gas-phase reaction Pb(NMe2)3 → Pb(NMe2)2 + NMe2 by ωB97M-V//PBE0-D3(BJ) (remark: not checked against measurements) → reaction enthalpy for bond cleavage at 298 K 51.2 kJ/mol, Gibbs energy change on reaction at 298 K and 1 bar -3 kJ/mol, Gibbs energy change on reaction at 500 K and 1 bar -39 kJ/mol, Gibbs energy change on reaction at 700 K and 1 bar -74 kJ/mol
N on O's site in amorphous In-Ga-Zn oxide (In:Ga:Zn = 2:3:1), at an O site originally bonded to Ga at 1.91 Å, Zn at 1.95 Å, Zn at 1.98 Å, In at 2.20 Å by HSE06 (relaxed in HSE06) (remark: a learned potential made the glass; not checked against measurements, and a related check on crystals missed; one site in one model) → Ec − ε(1−/0) 1.48 eV, ε(1−/0) − Ev 1.36 eV
hydroxyl-terminated α-Al2O3(0001), 15.3 bridging OH per nm², reaction O-H* + O-AlEt2* → (O)2AlEt* + C2H6 (later ligand exchange; following O-H* + AlEt3 → O-AlEt2* + C2H6; the grafted Al is bonded to one O and one OH of the surface), 1.37 nm² cell by ωB97M-V//r2SCAN+rVV10 (remark: not checked against measurements) → reaction energy to the separated products -1.00 eV, energy of reaction to the adsorbed products (desorption not included) -1.30 eV, desorption energy of the gaseous product 0.30 eV
originally bare AlN(10-10) in which 4.3 N per nm² were replaced by 3 Cl apiece, removal of one surface atom as AlCl3(g), 0.93 nm² cell by HSE06//r2SCAN+rVV10 (remark: not checked against measurements; a rebuilt layer, which a real surface needn't reach; an upper bound) → lowest removal energy found among the sites, with any ligands supplied by the surface 0.91 eV
an O vacancy in amorphous In-Ga oxide (In:Ga = 3:1), mean over O sites bonded to 3 In by r2SCAN (remark: a learned potential made the glass; not checked against measurements) → site energy relative to the O-site mean in charge state +2 -0.13 eV
clean (111) surface of iridium, removal of one surface atom as Ir(g), 0.76 nm² cell by r2SCAN+rVV10 (remark: not checked against measurements; an upper bound) → lowest removal energy found among the sites, with any ligands supplied by the surface 9.39 eV
AlAs, fluorine replacing arsenic, charge +2, F relaxed off the site, no free-carrier scattering, 1e20 defects/cm³ by PBEsol (partly with r2SCAN force constants) + T-matrix and Boltzmann transport (remark: the same calculation in r2SCAN missed its lab check on dopants that give free carriers; the defect's scattering is probably a little low) → mode-averaged phonon-defect scattering rate at ν = 0.5 THz 0.12 ns⁻¹, mode-averaged phonon-defect scattering rate at ν = 1 THz 2.4 ns⁻¹, mode-averaged phonon-defect scattering rate at ν = 1.5 THz 19 ns⁻¹, mode-averaged phonon-defect scattering rate at ν = 2 THz 100 ns⁻¹, mode-averaged phonon-defect scattering rate at ν = 3 THz 110 ns⁻¹, mode-averaged phonon-defect scattering rate at ν = 4 THz 120 ns⁻¹
the gas-phase dissociation SeH(NHMe) → SeH + NHMe by PBE0-D3(BJ)//ωB97X-D3(BJ) (remark: not checked against measurements) → ΔE_diss(0 K) 2.14 eV
gaseous NiMe⁺, triplet, cation of: methylnickel by ωB97X-D3(BJ) → d(Ni–C) 1.924 angstrom
ZrO2 on Si(001) with an interfacial SiO2 layer, O atom (bonded to 2 Si at 1.61 to 1.64 Å with an angle of 125°; 2.3 Å into the amorphous SiO2 from the SiO2/ZrO2 interface nearest the channel's lower face) in a stack by HSE06 ΔSCF (remark: atoms' shifts narrowly missed their lab check; one small model of the interface) → O 1s photoelectron peak shift in binding energy, zeroed at the mean line within the amorphous SiO2 film on the channel's upper side -0.20 eV
gaseous ScI, name: scandium monoiodide by CCSD(T)//ωB97X-D3(BJ) (remark: not checked against measurements; probably a little low, as the bonds to iodine come out too short) → vertical photodetachment energy of the anion 1.49 eV
reaction of H3PO4(aq) with the low-k SiOCH model cluster Si(OSiH3)2(CH3)-OSiH3 that cleaves the Si–O bond, 3 further explicit waters, etchant at 1 mol/L, associative path by ωB97M-V/C-PCM//B3LYP-D4 (remark: this method missed its lab check) → Gibbs energy of activation at 25 °C taken as the largest increase from the reactants or any preceding minimum 95.3 kJ/mol, log₁₀(k_TST/s⁻¹) per bond (25 °C, [etchant] = 1 M) -3.9
a-InGaZnO (In:Ga:Zn = 4:2:3), Zn atom (bonded to 5 O; 3.65 Å from the defect) at interstitial H (charge -1; as H on metal; nearest metals In at 1.8 Å, Zn at 1.8 Å, Ga at 2.8 Å, In at 2.9 Å and Zn at 3.0 Å) by HSE06 on r2SCAN geometries (remark: such values missed their lab check; a learned potential made the glass; usually not the lowest form at this charge) → ⁶⁷Zn quadrupole coupling constant (C_Q) -24.5 MHz
3C-SiC (F-43m), Li on Si's site, neutral, 3 unpaired electrons, 1e20 defects/cm³ by PBEsol (partly with r2SCAN force constants) + T-matrix and Boltzmann transport (remark: the same calculation in r2SCAN missed its lab check; leaves out scattering by the defect's spin or reorientation; may not be converged in the phonon mesh; the change in the bonds probably reaches beyond the atoms calculated; from a small supercell, whose images affect the defect strongly) → lattice thermal conductivity reduction at 300 K 56 %, increase in inverse thermal conductivity at 300 K 2.6 m K/kW
TiN (Fm-3m, No. 225), iron replacing titanium, rich limits set by the pure elements or spontaneous vacancies, ignoring other compounds by optB86b-vdW on r2SCAN geometries (remark: not checked against measurements) → solution energy of Fe under Ti-rich conditions, relative to bulk Fe 2.98 eV, solution energy of Fe under N-rich conditions, relative to bulk Fe 0.46 eV
NH overlayer on the Si-terminated (011) face of PtSi (b < a < c axis setting), 1.58 nm² cell by RPBE//rev-vdW-DF2 (remark: not checked against measurements; the surface itself rearranges; lies above a mixture of thinner and denser layers in rev-vdW-DF2; may be far too high, as forms that rebuild the surface were set aside) → average formation energy per adsorbate with respect to NH3 and H2 gases, 2.5 adsorbates/nm² 0.72 eV
one Bi atom on free-standing pristine graphene by r2SCAN+rVV10 (remark: not checked against measurements) → cross-layer diffusion barrier starting at the landing site 13.95 eV
clean molybdenum (110) surface, reaction MoCl5 → MoCl5* (between the inhibitors) at a full inhibitor layer of butanal (bound by butanal → C4H7O* + ½ H2; 5.9 per nm²), 1.54 nm² cell, gas at 10 Pa by transition-state theory on optB88-vdW//r2SCAN+rVV10 (remark: not checked against measurements; each molecule is taken to wait as the bound ion; from a constrained structure, not a true saddle; the inhibitors move aside, over an unknown barrier; the top may be a constrained point on the way into the layer; with estimated vibrations) → log10 of the backward rate constant (s⁻¹) at 400 °C 4.4
gaseous SF2Cl, name: chlorodifluorosulfur by binary-encounter-Bethe (BEB) theory on Hartree-Fock orbitals with an ωB97M-V threshold → maximum total ionisation cross section by electron impact 7.62 Å²
gaseous InCl3(NCMe)⁺, doublet, cation of: (acetonitrile)trichloroindium by ωB97X-D3(BJ) → shortest centre–ligand In–Cl bond distance 2.245 angstrom, longest centre–ligand distance r_max(In–Cl) 2.395 angstrom, d(In–N) 2.168 angstrom, minimum bond angle θ(Cl–In–Cl) 68 °, ∠(Cl–In–Cl)_max 132 °, minimum Cl-In-N angle 104 °
otherwise H-covered Si(001)-2×1 with unrebonded SB steps, reaction Si2H6(g) → Si2H5* + H* (dissociative adsorption) at two neighbouring atoms of a step's edge (bare Si and bare Si), 4.73 nm² cell by RPBE//r2SCAN+rVV10 (remark: r2SCAN+rVV10 missed its lab check on barriers; a spin crossing wasn't calculated; its electronic state is in doubt) → Ea from the adsorbed state 0.22 eV, relative energy of the transition state (zero = separated reactants) 0.65 eV, reverse activation energy 2.25 eV, energetic span δE, max(Ej − Ei) with state j after state i 0.65 eV
CH3CH2C(O)CHCHCHCH* + O* → CH3CH2C(O)CCHCHCH* + OH* on Co(0001) by optB88-vdW//rev-vdW-DF2 (remark: not checked against measurements) → reaction energy for separately adsorbed reactants and products 0.21 eV
pseudomorphic Ni on W(110), 2 monolayers by r2SCAN+rVV10 → vacuum level relative to the Fermi level 4.25 eV, shortest distance between the first layer and substrate W atoms 2.48 angstrom, q_Bader per atom (first layer) -0.27 e, size of the outermost atomic layer's Hirshfeld spin moment, per atom 1.05 μB, d-band center of the top layer relative to the Fermi level -1.86 eV
single Rh atom on suspended single-layer InSe with one V_Se in the top face by RPBE on r2SCAN+rVV10 geometries (remark: not checked against measurements) → cross-layer diffusion barrier from the global-minimum site 2.75 eV